{"formula": "β-Ga2O3 (C2/m) with Ti on 1.67% of the Ga sites (6.3×10²⁰ cm⁻³)", "case": "periodic array of neutral dopants, site beside 6 O, at the undoped r2SCAN lattice, no spin-orbit coupling", "xc": "TASK on r2SCAN geometries", "remark": "not checked against measurements", "Ti character of the CBM [%]": 1.8, "CBM spin splitting (minority − majority) [eV]": 0.003}